BaGaGeH in #156, (11-20) face, slab thickness = 10.8 Å by HSE06 → electron affinity 2.85 eV
PbPo in Fm-3m, (001) surface, 9.9 Å film by LAK → electron affinity 3.83 eV
Al3B2As5 in #160, (11-20) face, slab thickness = 5.6 Å by HSE06 → electron affinity 4.12 eV
RhGaSe3 in #11, two-dimensional crystal, 2-layer by r2SCAN+D3(BJ) → electron affinity 4.71 eV
PbSn2S3 in #164, (11-20) face, slab thickness = 4.1 Å by PBEsol → electron affinity 3.44 eV
RbMo3Se3 in #176, (0001) face, slab thickness = 8.9 Å by PBEsol → electron affinity 4.18 eV
LaYAsSb in #160, (11-20) face, slab thickness = 4.3 Å by HSE12s → electron affinity 3.15 eV
K3LaF6 in #12, (010) face, slab thickness = 10.0 Å by HISS+SOC → electron affinity 1.58 eV
NbOBr2, substitutional In impurity at the Nb site in a sheet, 1 out of 8 by LDA → electron affinity 5.39 eV
InMnF3 in Ama2, (100) surface, 8.1 Å film by optB88-vdW (remark: not the ground state) → electron affinity 3.07 eV
Li2CaBr4 in #12, (110) face, slab thickness = 4.0 Å by TASK → electron affinity 0.69 eV
RbK2Bi in #187, (11-20) face, slab thickness = 15.4 Å by r²SCAN → electron affinity 2.53 eV